Simulation summary

We ran PBEsol+DMFT on TaCo4Au (F-43m) and found that its largest lasting moment of a d shell in the paramagnet is 0.466 μB, its largest instantaneous moment of a d shell is 1.494 μB and its mass enhancement of the quasiparticles is 1.745.
When 2H-niobium disulfide is calculated with PBEsol+DMFT, the largest lasting moment of a d shell in the paramagnet is 0.249 μB, the largest instantaneous moment of a d shell is 1.690 μB and the mass enhancement of the quasiparticles is 1.168.
We ran PBEsol+DMFT on SmMn2Sn2 (I4/mmm) (remark: not the ground state) and found that its largest lasting moment of a d shell in the paramagnet is 3.342 μB and its largest instantaneous moment of a d shell is 3.528 μB.
When CoAu2CuGe2 (Immm) is calculated with PBEsol+DMFT, the largest lasting moment of a d shell in the paramagnet is 0.350 μB, the largest instantaneous moment of a d shell is 1.423 μB and the mass enhancement of the quasiparticles is 1.367.